Simulation summary

With r²SCAN+rVV10, we obtain for Sn2AlCuP4 [I-4] a net moment of 0.00 μB per atom.
With r²SCAN, we obtain for Sc2Cd2Ba3As2O5 [I4/mmm] a net moment of 0.00 μB per atom.
Calculations on WHf2O7 [P2_1/c] with r²SCAN+rVV10 yield a net moment of 0.00 μB per atom.
Calculations on BeCd2O3 [Pca2_1] with r²SCAN yield a net moment of 0.00 μB per atom.
With HSEsol, we obtain for Pt2RbS3 [P-3m1] a net moment of 0.00 μB per atom.
Calculations on IrFeV2 [Ama2] with r²SCAN yield a net moment of 0.38 μB per atom.
Calculations on TiC10 [Cmmm] with r²SCAN yield a net moment of 0.00 μB per atom.
With r²SCAN, we obtain for HBO2 [P2_12_12_1] a net moment of 0.00 μB per atom.
Calculations on Fe2Li3O5 [Cc] with r²SCAN+U yield a net moment of 0.00 μB per atom.
With r²SCAN, we obtain for MnLi3C [P4/nmm] a net moment of 0.40 μB per atom.
Calculations on Mn3Nb3Si2B [P-62m] with r²SCAN yield a net moment of 0.00 μB per atom.
Calculations on Cu5LaSi [P2_1/m] with r²SCAN yield a net moment of 0.00 μB per atom.
With r²SCAN, we obtain for Al2Sr2O5 [Pbca] a net moment of 0.00 μB per atom.
With r²SCAN, we obtain for gurimite (V2Ba3O8) a net moment of 0.00 μB per atom.
Calculations on Mn3Sc2Ge [Ama2] with r²SCAN yield a net moment of 0.00 μB per atom.
Calculations on Cr3Se4 [R-3] with r²SCAN yield a net moment of 0.00 μB per atom.
With r²SCAN, we obtain for NbNi2Si [Pm] a net moment of 0.00 μB per atom.
Calculations on AlCu5La12Si3Se12S16 [P1] with rev-vdW-DF2 yield a net moment of 0.00 μB per atom.
With r²SCAN+U, we obtain for Cu2SiO4 [I-42m] a net moment of 0.00 μB per atom.
Calculations on Al3Co2Mn3 [P4/mmm] with r²SCAN yield a net moment of 0.00 μB per atom.
With r²SCAN+rVV10, we obtain for BiICl2 [Cmcm] a net moment of 0.00 μB per atom.
Calculations on ZrO(CO3) [P21/c] with r²SCAN+rVV10 yield a net moment of 0.00 μB per atom.
With r²SCAN, we obtain for Be2MgH6 [P2_1/c] a net moment of 0.00 μB per atom.
Calculations on TmB12C2 [Imma] with r²SCAN (remark: 4f moments left out) yield a net moment of 0.00 μB per atom.